First-principles data

According to r²SCAN, the (20-1) surface of SiTe2O8 in P2 (remark: may be polar) has a surface energy σ of 1.60 J/m^2. According to r²SCAN+rVV10, from the Fermi surface, TaAu3 in I4/mmm has an average unscreened plasma frequency of 4.42 eV. According to strained cells' levels (r²SCAN, without spin-orbit coupling), half-Heusler HfIrSb (temperature: 900, bands: hse06, carriers: holes, doping: 19) has a hole deformation potential Ξh of 2.6 eV. At the r²SCAN level, Zr5O2N in C2/c shows a K0 of 183 GPa. According to HSE06, on the structure from r²SCAN+U, of the electrons alone, at long wavelengths, Cr2O3 in R-3c has a refractive index from the HSE06 hybrid functional of 2.293 and a HSE06-calculated refractive-index anisotropy Δn of 0.039. In experiments on it, the refractive index is 2.551 (at 589 nm, 298 K). According to HSE, CuAlSi2As4 in Pc (temperature: 300) has a largest principal value of the lattice thermal conductivity tensor at 300 K (HSE06, phonon BTE) of 22.97 W m-1 K-1, a HSE06-BTE average κ_lat at 300 K with no isotope scattering of 22.76 W m-1 K-1, a 4ph share of the total scattering rate of heat-carrying phonons at 300 K (HSE06 phonon BTE) of 10.0 %, a MFP below which phonons contribute 50% of κ_lat at 300 K (HSE06, BTE) of 372.0 nm, an a-axis lattice thermal conductivity at 300 K (BTE, HSE06) of 22.89 W m-1 K-1 and a phononic thermal conductivity κph parallel to the crystallographic b axis at 300 K from the BTE at the HSE06 level of 21.95 W m-1 K-1. According to GGA-PBEsol, Mo2SiAs in P-6m2 has a modulus of rigidity (G) of 120 GPa and an E-modulus of 301 GPa. According to r²SCAN, Ni2GaAl2 in I4mm has a volume per atom of 12.5 A^3/atom.